triclinic SnGeSi8 in P1, neutral vacant silicon site (site 2 of 8), 30-atom host supercell
functional: r²SCAN
avg. 1NN radial relaxation around the defect (+ outward, − inward): -0.564 angstrom
largest displacement of a host atom: 2.152 angstrom

Sr3Ag2Zn2P4 in P-3m1
functional: r²SCAN
electronic density of states near the Fermi level (within about 0.4 eV): 0.060 states/eV per atom

orthorhombic HfZr2TiSi8 in Amm2, neutral hafnium-on-zirconium antisite defect, 36-atom supercell, referenced to the pure elements
functional: r²SCAN
energy of formation: 0.30 eV

Ti4InGeC2 in P-6m2, (11-20) surface, 4.6 Å film
functional: HSE06
electronic density of states near the Fermi level (within about 0.2 eV): 0.369 states/eV per atom

tetragonal Nb3Si2 in P4/mbm
functional: r2SCAN-L
electronic density of states near the Fermi level (within about 0.4 eV): 0.577 states/eV per atom

tetragonal Ti3Ru4Al in I4/mmm
functional: SOGGA
electronic density of states near the Fermi level (within about 0.2 eV): 0.407 states/eV per atom

hexagonal AgAuAl2O4 in P-6m2
functional: SevenNet-l3i5 (machine-learned potential)
formation energy per atom: -1.93 eV atom⁻¹

orthorhombic Ca3MgIn in Cmcm, (001) surface, t_film = 8.2 Å
functional: GGA-PBEsol
surface energy per unit area: 0.66 J m-2

TlFeF6 in R-3, neutral F interstitial, 32-atom cell
functional: GGA-PBEsol
total spin moment per cell: 19 μ_B
largest local magnetic moment (spin contribution): 3.668 μ_B

Fe2CoGe in F-43m, (110) surface, 4.0 Å film
functional: HSE06
largest local magnetic moment (spin contribution): 3.257 μ_B

TaNO in I41md, (100) surface, 7.8 Å film
functional: GGA-PBEsol
CBM depth below vacuum: 4.50 eV

tetragonal Ti6C2N in P42/mnm
functional: HSE06
formation energy per atom: -1.01 eV atom⁻¹

monoclinic PbHfO3 in P21/m, (010) surface, t_film = 6.9 Å
functional: HSE06
surface energy per unit area: 0.76 J m-2

hexagonal HfZrCS in P-6m2, neutral carbon interstitial, 32-atom supercell, referenced to the pure elements
functional: r2SCAN+SOC
energy of formation: 2.97 eV

C15 NpIr2, zirconium-on-neptunium substitution, 1 of 8 replaced
functional: GGA-PBEsol
a: 7.434 angstrom
average bond length at the dopant site (16 nearest neighbors): 3.111 angstrom
ΔV/V (per-atom volumes): -0.756 %

rhombohedral CaMg2Pt9 in R-3m, neutral vacant platinum site (6-fold site), 36-atom supercell, referenced to the pure elements
functional: r²SCAN
remark: doubtful
energy of formation: 1.77 eV

trigonal GaAl2AsSb2 in P3m1, sulfur-on-arsenic substitution (next to 4 Al), 1 of 8 replaced
functional: HSE06
computed max. energy gap near E_F: 0.326 eV
computed HOMO-LUMO gap: 0.000 eV

tetragonal LaIr2Ga2 in I4/mmm, neutral lanthanum-on-gallium antisite defect, 25-atom host supercell
functional: r2SCAN+SOC
electronic density of states near the Fermi level (within about 0.4 eV): 0.405 states/eV per atom

tetragonal Co4AgAl5 in P4/mmm, (110) surface, t_film = 6.0 Å
functional: HISS
computed band-gap energy: 0.00 eV

rhombohedral SrNiGe2 in R-3m
functional: GGA-PBEsol
electronic density of states near the Fermi level (within about 0.4 eV): 0.354 states/eV per atom

tetragonal SrPd2Sb2 in P4/nmm, (100) surface, t_film = 13.9 Å
functional: LDA
WF: 4.28 eV

trigonal AuCu3Sn2Bi2 in P3m1, neutral vacant bismuth site (next to 3 Au and 3 Cu), 32-atom supercell, referenced to the pure elements
functional: optB88-vdW
remark: doubtful: it includes the strain energy of another functional's geometry
energy of formation: 0.81 eV

monoclinic LaY3S6 in P21/m, (010) surface, t_film = 4.0 Å
functional: SG4
IP: 6.06 eV

trigonal Sr2MgS3 in P-3m1, (10-10) surface, t_film = 7.0 Å
functional: HISS
CBM depth below vacuum: 2.27 eV

tetragonal CuGa2AsS2 in I-4m2, germanium-on-gallium substitution, 1 of 10 replaced
functional: GGA-PBEsol
remark: doubtful: the moment doesn't fit the electron count, so bands are partly filled on this k-mesh
total spin moment per cell: 0.695 μ_B
largest local magnetic moment (spin contribution): 0.105 μ_B

orthorhombic Sn3CdTe4 in Cmmm
functional: PET-OMAD-S (machine-learned potential)
incompressibility: 43 GPa

trigonal Ba6NiCu in P-31c
functional: r²SCAN
a: 7.848 angstrom
length of lattice vector c: 15.08 angstrom

Heusler NbCo2Al in Fm-3m, molybdenum-on-niobium substitution, 1 of 8 replaced
functional: MACE-MPA-0 (machine-learned potential)
substitution energy E_sub: 0.77 eV

monoclinic ZrSnPtS6 in Cm
functional: optB88-vdW
electron effective mass m*: 1.04 m_0

Mg6InGa5 in C2/m, neutral Ga vacancy (site 3 of 3), 24-atom cell
functional: GGA-PBEsol
electronic density of states near the Fermi level (within about 0.4 eV): 0.385 states/eV per atom

monoclinic Nb2Ru7Al5 in P2/m, neutral vacant ruthenium site (site 1 of 4), 28-atom host supercell
functional: SCAN
remark: doubtful: the average over energy may be far from the value at the Fermi level itself, and can even change the other way
electronic density of states near the Fermi level (within about 0.4 eV): 0.407 states/eV per atom

cubic LiNbFeSn in F-43m, (110) surface, t_film = 6.5 Å
functional: GGA-PBEsol
magnetic moment: 0.30 Bohr magnetons per atom